DFT results

Compound	Space group	System	Theory	ZPL for capture of a valence-band hole (initial charge state -2) [eV]	Relaxation energy E_rel (hole capture, initial charge -2) [eV]	Average phonon energy ⟨ħω⟩ for hole trapping at a defect of charge -2 [meV]	Huang–Rhys factor S (lower bound, hole capture, q = -2)	Classical NMP hole-capture barrier (initial charge state -2) [eV]	Photoluminescence peak energy for radiative recombination of a valence-band hole with the defect in charge state -2 [eV]
AlGaZn₃Se₆	R3	V_{Zn}	r²SCAN with HSE06 band edges	1.47	0.26	27	9.8	1.37	1.20